First-principles data

We ran AM05 on Li2Pb2PSb (R3m) and found that its lowest optical phonon at the zone centre (negative if imaginary) is 22.39 cm⁻¹.
We ran HSE06 on HfO8SrV2 (C2/m, monoclinic) and found that its theoretical band gap is 4.7 eV.
When Cl3NaPb (Pm, monoclinic) is calculated with optB86b-vdW (remark: doubtful), the hole mass (harmonic mean over directions) is 1.304 m_e.
We ran PET-MAD-S 1.6 (machine-learned potential) on AuBrLi2 (Fm-3m, cubic) and found that its formation energy is -0.8 eV per atom.
We ran WC on AlCsSi (P-6m2, hexagonal) and found that its bulk modulus is 32 GPa.
When NaC2O2 (C2/m) is calculated with DD-RSH-CAM, the theoretical band gap is 5.5 eV.
We ran PET-MAD-S 1.6 (machine-learned potential) on LaAlBr6 (Fm-3m) and found that its volume is 40 Å³ per atom.
We ran PET-MAD-S 1.6 (machine-learned potential) on Br6CsLi2Sc (R-3, rhombohedral) and found that its elastic constant C44 is 4.49 GPa, its Poisson's ratio (Hill average) is 0.282, its longitudinal speed of sound in a polycrystal is 2.675 km/s, its transverse speed of sound in a polycrystal is 1.474 km/s and its elastic Debye temperature is 150.7 K.
We ran MACE-MPA-0 (machine-learned potential) on Al3GaNP3 (Amm2, orthorhombic) and found that its shear modulus (Hill average) is 40.32 GPa, its Young's modulus (Hill average) is 105.5 GPa, its Poisson's ratio (Hill average) is 0.308, its Vickers hardness (empirical estimate) is 6.089 GPa, its longitudinal speed of sound in a polycrystal is 7.012 km/s and its transverse speed of sound in a polycrystal is 3.696 km/s.
When FeNiPt2 (P4/mmm, tetragonal) is calculated with TM, the formation energy is -0.2 eV per atom.
We ran rVV10 on MoS6Se2Sn3 (P3m1, trigonal) and found that its volume is 23 Å³ per atom.
When YBiO4 (C2/c) is calculated with LDA, the electron effective mass is 0.31 electron masses.
When MoSi2-type Zr2Pd (I4/mmm) is calculated with HSE06, the theoretical band gap is 0.0 eV.
When HfScZn2 (Fm-3m) is calculated with rSCAN, the formation energy is -0.3 eV per atom.
We ran PET-MAD-S 1.6 (machine-learned potential) on BiCuOTe (P4/nmm, tetragonal) (under uniaxial strain of +1.5% in the [100] direction, other dimensions fixed) (remark: without LO-TO splitting) and found that its highest zone-center phonon is 373 cm⁻¹.
We ran HSE06 on ordered Cd0.75Zn0.25Te (Amm2, orthorhombic) and found that its theoretical band gap is 1.5 eV.